r²SCAN+rVV10 run on IrSbSe4 (space group C2/m) finished: per-axis rms displacement of Ir atoms from equilibrium at 0 K = 0.028 angstrom, per-axis rms displacement of Sb atoms from equilibrium at 0 K = 0.036 angstrom, per-axis rms displacement of Se atoms from equilibrium at 0 K = 0.039 angstrom
r²SCAN + spin-orbit coupling run on CuGaSeS (space group I212121) (remark: The undoped crystal's own electrons and holes change the coefficient by 10 μV/K or more up to 10¹⁸ per cm³ at 900 K, and the second set's often at heavier doping and lower temperature too. Those values hang on the gap, and on giving electrons and holes the same relaxation time. r2SCAN usually makes a gap too narrow. HSE06 gives these bands a gap of 1.72 eV) finished: intrinsic carrier concentration at 600 K = 3.2e+15 cm⁻³, intrinsic carrier concentration at 900 K = 1.4e+17 cm⁻³